Cs3TlTe2O6 [#8]
functional: r2SCAN with spin-orbit coupling
Eg (r2SCAN+SOC): 2.51 eV

MoW2Se4S2 [#156]
functional: r2SCAN with spin-orbit coupling
Eg (r2SCAN+SOC): 0.57 eV